DFT results

## Ga2AlCd3Sb3Te3 in Cm
rSCAN results
remark: doubtful: it includes the strain energy of another functional's geometry
enthalpy of mixing ΔH_mix from the R3m end members CdAlSbTe and CdGaSbTe: 0.963 meV/atom